DFT results

RuIrCo4 in C2/m by AM05 (remark: doubtful: it includes the strain energy of another functional's geometry) => formation energy 0.49 eV per atom
Mg3RuPd2InGa2 in #38 by PET-MAD-S 1.6 (machine-learned potential) => formation energy -0.47 eV per atom
Yb4SiSe3 in #13 by SG4 (remark: doubtful: it includes the strain energy of another functional's geometry) => formation energy -1.45 eV per atom
TiPdNi2Ge2 in #99 by PET-OMat-S (machine-learned potential) => formation energy -0.46 eV per atom